Computed values

ordered Ba0.5Sr0.5SnSe2 (P2/m, No. 10), V_Sn, site 1f at 0 0.5 0.5 by r2SCAN+rVV10 with HSE06 band edges (remark: further charges may be stable; By its imaginary polar vibration the perfect crystal would distort at 0 K, and these numbers are for the undistorted form) -> (-1/-2) defect level above the top of the valence band 0.12 eV, (-1/-2) defect level below the bottom of the conduction band 1.43 eV
hexagonal CdSe, Ti_Cd by r2SCAN+rVV10 with HSE06 band edges -> (+2/+1) defect level above the top of the valence band 0.76 eV, (+2/+1) defect level below the bottom of the conduction band 0.82 eV, (+1/0) defect level above the top of the valence band 1.50 eV, (+1/0) defect level below the bottom of the conduction band 0.09 eV [experiment: CdSe (P63mc): defect level above the valence band = 1.69 eV (for Ti, donor (0/+), substitutional on cation site)]